DFT results

We ran vdW-DF2 on butanal adsorbed on bare θ-TaN(0001), ending in Ta (adsorbed without dissociation, 1.12/nm²) (remark: the surface is metastable, as it has a lower form) and found that its d_min(O_ads-Ta_surf) is 2.14 Å.
We ran vdW-DF2 on enol-form Hacac on the clean Ta(110) surface (adsorbed without dissociation, 0.81/nm²) and found that its d_min(O_ads-Ta_surf) is 2.18 Å.